DFT results

compound, symmetry, system, method, remark, highest zone-center phonon frequency [cm⁻¹]
Mn, "R-3m, #166", -, r2SCAN meta-GGA, without LO-TO splitting, 287
Ag2Cu3Ni, "P-3m1, #164", -1% [0001] uniaxial strain, DFT (PBEsol), without LO-TO splitting, 280
Cd3BeS2Te2, "Cm, #8", -, r2SCAN meta-GGA, without LO-TO splitting, 550
GaSeBr, "P2_1/m, #11", using the GaSeCl cell parameters, SevenNet-0+D3(BJ) (machine-learned potential), doubtful: it relaxed to a cell whose proportions differ from the given one's by over 8%; without LO-TO splitting, 312
ordered SnS0.375Se0.5Te0.125, "R3m, #160", -, PET-MAD-S 1.6 (machine-learned potential), without LO-TO splitting, 223
Ni4PdMo, "F-43m, #216", -, PET-OMat-S (machine-learned potential), without LO-TO splitting, 432
Si3C, C2/m, -, r2SCAN meta-GGA, without LO-TO splitting, 680
SnSc2Sb, "R-3m, #166", using the Sc2SnAs cell parameters, r2SCAN meta-GGA, without LO-TO splitting, 289